DFT results

Within DFT (r2SCAN), Y6MnSn2S14 (P3) (at 600 K) is found to have a κL ∥ a (within one 100 nm grain) of 0.67 W/m-K, a κL along b in a single 100 nm grain of 0.67 W/m-K and a κL ∥ c (within one 100 nm grain) of 0.71 W/m-K.

P-type transport in tetragonal LaAuO (P4/nmm) was studied in HSE06 + spin-orbit coupling, where its thermopower at 600 K for a doping level of 1e+18 cm⁻³ equals -143 μV K⁻¹, its thermopower at 600 K for a doping level of 1e+19 cm⁻³ equals 197 μV K⁻¹, its thermopower at 600 K for a doping level of 1e+20 cm⁻³ equals 208 μV K⁻¹ and its thermopower at 600 K for a doping level of 1e+21 cm⁻³ equals 112 μV K⁻¹.

tetragonal EuCu₄P₃ (P4/mmm) was studied in DFT-PBEsol, where its electrical resistivity along the a axis at 300 K equals 16 μΩ cm and its ρc(300 K) equals 17 μΩ cm.

Within DFT (r2SCAN), zinc-blende Ge₀.₅Si₀.₅ (F-43m) is found to have a hole polaron coupling constant α of 0.00044 and a Fröhlich α for electrons of 0.00045.

La2Ti3O9 (P-1) was studied in DFT (r2SCAN), where its electron polaron coupling constant α equals 5.50, its Fröhlich α (holes) equals 6.36 and its mean longitudinal optical phonon energy equals 62 meV.

Within r²SCAN + spin-orbit coupling, orthorhombic WGe₂ (tungsten digermanide) (Pnma) (remark: The undoped crystal's own electrons and holes change the coefficient by 10 μV/K or more up to 10²¹ per cm³ at 300 K, up to 10²¹ at 600 K and up to 10²¹ at 900 K, and the second set's often at heavier doping and lower temperature too. Those values hang on the overlap, and on giving electrons and holes the same relaxation time. HSE06 gives these bands no gap) is found to have a σaa/τ at zero doping and T = 300 K of 30 ×10¹⁸ per Ω m s, a σaa/τ at zero doping and T = 600 K of 34 ×10¹⁸ per Ω m s, a σaa/τ at zero doping and T = 900 K of 39 ×10¹⁸ per Ω m s, an intrinsic σ/τ along b at 300 K of 51 ×10¹⁸ per Ω m s, an intrinsic σ/τ along b at 600 K of 54 ×10¹⁸ per Ω m s and an intrinsic σ/τ along b at 900 K of 57 ×10¹⁸ per Ω m s.

orthorhombic Zn₃As₂O₆ (zinc orthoarsenite) (Pbam) was studied in DFT (r2SCAN), where its RMS atomic displacement (O, a axis, 298 K) equals 0.135 Å, its rms displacement u_rms of O along [010] at T = 298 K equals 0.125 Å and its 298 K rms displacement ⟨u_c²⟩^(1/2) of oxygen atoms equals 0.117 Å.

bismuth-I was studied in r²SCAN+rVV10, where its a-axis CTE at 300 K equals 7.8 ppm/°C, its coefficient of linear thermal expansion (CLTE) parallel to b at 300 K equals 7.8 ppm/°C and its linear thermal expansion coefficient along the c axis at 300 K equals 22.0 ppm/°C. In the lab, it shows a linear thermal expansion coefficient of 12 10⁻⁶/K (in the basal plane, 298 K, approximate) and a linear thermal expansion coefficient of 16.2 10⁻⁶/K (along c, 293 to 513 K).